amorphous InGaZnO4 (cooled at 3 K/ps), O atom (bonded to 2 In and 1 Zn; 4.00 Å from the defect) at an O vacancy (charge +2; the missing O was bonded to 3 Ga; nearest metals Ga at 1.7 Å, Ga at 2.1 Å, Ga at 2.7 Å, Ga at 2.7 Å and In at 3.3 Å)
functional: LAK on r2SCAN geometries
remark: such values missed their lab check; a learned potential made the glass; includes a lasting rearrangement of the glass
quadrupole coupling C_Q of ¹⁷O: 5.73 MHz